compound; symmetry; system; theory; remark; result
Zr2MgIn; Cmmm; -; revTPSS; -; "D(E) averaged from about 0.2 eV below to about 0.2 eV above EF 0.784 states/eV per atom; average vF 3.395 10⁵ m/s"
Cu1 Ni1 Pt1 Sc1; Pmmm; -; HSE03; -; "D(E) averaged from about 0.2 eV below to about 0.2 eV above EF 0.210 states/eV per atom; average vF 4.762 10⁵ m/s"
Cd4 S1 Se1 Te2; R-3m; at 1.5 GPa; r²SCAN; -; D(E) averaged from about 0.2 eV below to about 0.2 eV above EF 0.208 states/eV per atom
Ag2 Ca1 Ge1 Si1; I4mm; -; r2SCAN+D3(BJ)-ATM; -; D(E) averaged from about 0.2 eV below to about 0.2 eV above EF 0.270 states/eV per atom
Cu2IrZn; P4/mmm; -; r²SCAN; -; "D(E) averaged from about 0.2 eV below to about 0.2 eV above EF 0.459 states/eV per atom; average vF 5.408 10⁵ m/s"
Ag2 As2 Mg1 Zn1; P-4m2; -; HSE06; -; "D(E) averaged from about 0.2 eV below to about 0.2 eV above EF 0.033 states/eV per atom; C11 85.56 GPa; C12 62.36 GPa; C13 54.01 GPa; C33 94.46 GPa; C44 -24.14 GPa"
N4 Ti1 W3; Pm; -; PBEsol; -; D(E) averaged from about 0.2 eV below to about 0.2 eV above EF 0.219 states/eV per atom
Al3 Ga1 N3 P1; Cm; -; TM; doubtful; D(E) averaged from about 0.2 eV below to about 0.2 eV above EF 0.038 states/eV per atom
Ni6SiSb; P4/mmm; -; PBEsol; -; "D(E) averaged from about 0.2 eV below to about 0.2 eV above EF 0.537 states/eV per atom; G_Hill 91.29 GPa; VRH-averaged elastic modulus E 239.6 GPa; C11 312.8 GPa; C12 163.3 GPa; C13 164.5 GPa"
Ti2N; P63/mmc; -; PBEsol; -; "D(E) averaged from about 0.2 eV below to about 0.2 eV above EF 1.099 states/eV per atom; direction-averaged Drude plasma frequency 2.943 eV; ħω_p,ab 2.917 eV; ωp ∥ c 2.994 eV; (ρλ)_avg over directions 11.53 10⁻¹⁶ Ω m²; in-plane ρλ product 11.15 10⁻¹⁶ Ω m²"
Ag1 Ga2 Zr1; P4/mmm; +3% (001) biaxial strain; HSE06; -; "D(E) averaged from about 0.2 eV below to about 0.2 eV above EF 0.299 states/eV per atom; average vF 7.762 10⁵ m/s; average in-plane normal stress (+ tensile, − compressive) 4.088 GPa"
Cd1 Ti3 Zn2; Cmmm; in the unit cell of Ti3Zn2Ga; r²SCAN; -; "D(E) averaged from about 0.2 eV below to about 0.2 eV above EF 0.520 states/eV per atom; near-EF spin polarization 7.77 %; maximum local spin moment 0.767 μB"
C3 Si2 Sn5; Cm; -; optB86b-vdW; -; D(E) averaged from about 0.2 eV below to about 0.2 eV above EF 0.130 states/eV per atom
C1 Hf2 Si1; Pmn21; -; MS1; -; D(E) averaged from about 0.2 eV below to about 0.2 eV above EF 0.409 states/eV per atom
Ti2ZnGe; I4/mmm; -; HSE06; -; "D(E) averaged from about 0.2 eV below to about 0.2 eV above EF 0.457 states/eV per atom; average vF 5.015 10⁵ m/s; G_Hill 76.34 GPa; VRH-averaged elastic modulus E 191.8 GPa; C11 196.6 GPa; C12 108.8 GPa"
Ni1 Ta1; P4/nmm; -; WC; -; "D(E) averaged from about 0.2 eV below to about 0.2 eV above EF 0.549 states/eV per atom; average vF 4.317 10⁵ m/s"